Computed values

We ran r2SCAN+rVV10 with HSE06 band edges on cubic BaO (100) on orthorhombic SiS$_2$ (110), fit 2 and found that its valence offset (film less substrate) is 2.51 eV and its conduction offset (film less substrate) is 1.86 eV.

When hexagonal InGaO$_3$ (0001) on hexagonal SrP (10$\bar{1}$0) is calculated with r2SCAN+rVV10 with HSE06 band edges, the valence offset (film less substrate) is -3.64 eV and the conduction offset (film less substrate) is -1.48 eV.

When rhombohedral GaF$_3$ (0001) on rhombohedral Ga$_2$O$_3$ (0001), fit 2 is calculated with r2SCAN+rVV10 with HSE06 band edges, the valence offset (film less substrate) is -3.24 eV and the conduction offset (film less substrate) is -0.108 eV.

We ran r2SCAN+rVV10 with HSE06 band edges on monoclinic Y$_2$MoO$_6$ (010) on monoclinic La$_2$Si$_2$O$_7$ (011) and found that its valence offset (film less substrate) is 0.325 eV and its conduction offset (film less substrate) is -3.29 eV.

When rhombohedral BiFeO$_3$ (11$\bar{2}$0) on palmierite-type Ba$_3$V$_2$O$_8$ (01$\bar{1}$2) is calculated with r2SCAN+rVV10 with HSE06 band edges, the valence offset (film less substrate) is 0.924 eV and the conduction offset (film less substrate) is -1.04 eV.

We ran r2SCAN+rVV10 with HSE06 band edges on cubic ZnS (110) on monoclinic AlNbO$_4$ (110) and found that its valence offset (film less substrate) is 2.63 eV and its conduction offset (film less substrate) is 0.921 eV.

We ran r2SCAN+rVV10 with HSE06 band edges on cubic NaBr (100) on cubic ZrOS (100) and found that its valence offset (film less substrate) is -1.46 eV and its conduction offset (film less substrate) is 0.395 eV.

We ran r2SCAN+rVV10 with HSE06 band edges on Fm-3m SrS(100) on Fm-3m RbH(100) and found that its valence offset (film less substrate) is 0.752 eV and its conduction offset (film less substrate) is 0.267 eV.

When cubic ScN (100) on tetragonal MgF$_2$ (100) is calculated with r2SCAN+rVV10 with HSE06 band edges, the valence offset (film less substrate) is 5.97 eV and the conduction offset (film less substrate) is -2.74 eV.

We ran r2SCAN+rVV10 with HSE06 band edges on cubic SrF$_2$ (110) on tetragonal InGaAs$_2$ (100) [zincblende (110)], fit 3 and found that its valence offset (film less substrate) is -5.48 eV and its conduction offset (film less substrate) is 3.03 eV.

We ran r2SCAN+rVV10 with HSE06 band edges on zinc-blende ZnTe (110) on post-perovskite CaPtO$_3$ (110) and found that its valence offset (film less substrate) is 0.449 eV and its conduction offset (film less substrate) is -0.626 eV.

When cubic SrTiO$_3$ (100) on cubic BeSe (110) is calculated with r2SCAN+rVV10 with HSE06 band edges, the valence offset (film less substrate) is -1.46 eV and the conduction offset (film less substrate) is -1.46 eV.

We ran r2SCAN+rVV10 with HSE06 band edges on hexagonal CaIn$_2$P$_2$ (0001) on hexagonal SrIn$_2$P$_2$ (0001), fit 2 and found that its valence offset (film less substrate) is 0.0425 eV and its conduction offset (film less substrate) is 0.181 eV.

When cubic GaSb (100) on cubic KMnF$_3$ (100) is calculated with r2SCAN+rVV10 with HSE06 band edges, the valence offset (film less substrate) is 2.70 eV and the conduction offset (film less substrate) is -1.76 eV.

When P-3m1 PtS2(0001) on Cmc21 Ag2GeS3(110), fit 2 is calculated with r2SCAN+rVV10 with HSE06 band edges, the valence offset (film less substrate) is 0.547 eV and the conduction offset (film less substrate) is 0.126 eV.

We ran r2SCAN+rVV10 with HSE06 band edges on cubic CdSe (110) on β-SiB$_3$ (010) and found that its valence offset (film less substrate) is -0.175 eV and its conduction offset (film less substrate) is -0.974 eV.

We ran r2SCAN+rVV10 with HSE06 band edges on rhombohedral Bi$_2$Te$_3$ (0001) on paraelectric BaAl$_2$O$_4$ (0001) and found that its valence offset (film less substrate) is 1.37 eV and its conduction offset (film less substrate) is -4.00 eV.

When Fm-3m AgCl(100) on Fm-3m NaCl(100) is calculated with r2SCAN+rVV10 with HSE06 band edges, the valence offset (film less substrate) is 1.95 eV and the conduction offset (film less substrate) is -2.38 eV.

We ran r2SCAN+rVV10 with HSE06 band edges on C-type Dy$_2$O$_3$ (110) on cubic SrTiO$_3$ (110) (remark: 4f levels left out) and found that its valence offset (film less substrate) is 0.629 eV and its conduction offset (film less substrate) is 2.79 eV.

When Fm-3m LiI(100) on F-43m AlSb(110) is calculated with r2SCAN+rVV10 with HSE06 band edges, the valence offset (film less substrate) is -2.57 eV and the conduction offset (film less substrate) is 0.837 eV.

We ran r2SCAN+rVV10 with HSE06 band edges on orthorhombic InI (010) on ferroelectric orthorhombic HfO$_2$ (110) and found that its valence offset (film less substrate) is 3.04 eV and its conduction offset (film less substrate) is -1.58 eV.

We ran r2SCAN+rVV10 with HSE06 band edges on hexagonal MoS$_2$ (0001) on rhombohedral SbI$_3$ (01$\bar{1}$2) and found that its valence offset (film less substrate) is 0.506 eV and its conduction offset (film less substrate) is -0.237 eV.

We ran r2SCAN+rVV10 with HSE06 band edges on hexagonal BeO (11$\bar{2}$0) on olivine-type BeAl$_2$O$_4$ (010), fit 2 and found that its valence offset (film less substrate) is 0.236 eV and its conduction offset (film less substrate) is 1.42 eV.

When hexagonal MoS$_2$ (0001) on hexagonal AlN (11$\bar{2}$0), fit 3 is calculated with r2SCAN+rVV10 with HSE06 band edges, the valence offset (film less substrate) is 0.841 eV and the conduction offset (film less substrate) is -3.36 eV.

We ran r2SCAN+rVV10 with HSE06 band edges on cubic SrF$_2$ (110) on tetragonal CdGeAs$_2$ (110) and found that its valence offset (film less substrate) is -5.49 eV and its conduction offset (film less substrate) is 3.13 eV.

When P4/nmm BaHI(001) on F-43m GaN(110) is calculated with r2SCAN+rVV10 with HSE06 band edges, the valence offset (film less substrate) is -0.0135 eV and the conduction offset (film less substrate) is 0.475 eV.

We ran r2SCAN+rVV10 with HSE06 band edges on Fm-3m SrF2(111) on I-42m Zr3GeO8(001) and found that its valence offset (film less substrate) is -2.35 eV and its conduction offset (film less substrate) is 1.01 eV.

We ran r2SCAN+rVV10 with HSE06 band edges on cubic NaBr (110) on cubic CdTe (110), fit 2 and found that its valence offset (film less substrate) is -1.98 eV and its conduction offset (film less substrate) is 2.07 eV.

When trigonal MgI$_2$ (0001) on cubic InP (111)B is calculated with r2SCAN+rVV10 with HSE06 band edges, the valence offset (film less substrate) is -2.13 eV and the conduction offset (film less substrate) is 0.629 eV.

When orthorhombic Si$_2$CN$_4$ (100) on SiO$_2$ (110) [I$\bar{4}$2d] is calculated with r2SCAN+rVV10 with HSE06 band edges, the valence offset (film less substrate) is 2.17 eV and the conduction offset (film less substrate) is 0.112 eV.

We ran r2SCAN+rVV10 with HSE06 band edges on cubic C (111) on thortveitite-type In$_2$Si$_2$O$_7$ (110) and found that its valence offset (film less substrate) is 3.09 eV and its conduction offset (film less substrate) is 3.62 eV.

When Fm-3m KBr(100) on P21/c HfO2(11-1) is calculated with r2SCAN+rVV10 with HSE06 band edges, the valence offset (film less substrate) is 0.638 eV and the conduction offset (film less substrate) is 0.489 eV.